Calculated properties

| Crystal | Space group | Functional | Density of states within about 0.4 eV of the Fermi level [states/eV per atom] |
|---|---|---|---|
| Ga$_4$ZnMg$_3$ | P$\bar{1}$, no. 2 | HSE12s | 0.308 |